Calculated properties

a film of Zr3Si2 on Si(100), with segregated Er was studied in r2SCAN with HSE06 band edges (remark: this method failed its lab check; 4f levels left out), where its φ_Bn equals 0.10 eV and its φ_Bp equals 1.02 eV. Within r2SCAN with HSE06 band edges, a film of Pd3B on GaSb(100) (remark: this method failed its lab check) is found to have a φ_Bn of 0.57 eV and a φ_Bp of -0.03 eV.